Calculated properties

Task: estimate the r²SCAN result for scandium incorporated on the yttrium sublattice (next to 12 Ni and 4 Y) in AgNi8Y3 (space group R3m) (1 in every 9 substituted).
Answer: cell parameter a 4.946 angstrom, lattice parameter c 24.33 angstrom, average distance from the dopant site to its 16 nearest neighbors 2.925 angstrom and relative variation of the volume per atom -0.991 %

Q: What does MS0 give for a neutral missing tellurium atom (site 3 of 6) in HfPtTe6Zr (space group P3m1) (36-atom supercell, elemental reference states) (remark: doubtful: it includes the strain energy of another functional's geometry)?
A: The formation energy is 2.93 eV.

Task: estimate the r²SCAN result for the (010) Sc6Se5Zn surface (space group C2/m) (t_film = 11.4 Å).
Answer: surface energy σ 0.93 J/m²

Task: estimate the SCAN+rVV10 result for the (100) Cu2InSc2 surface (space group P4/mbm) (t_film = 10.7 Å).
Answer: work function φ 3.62 eV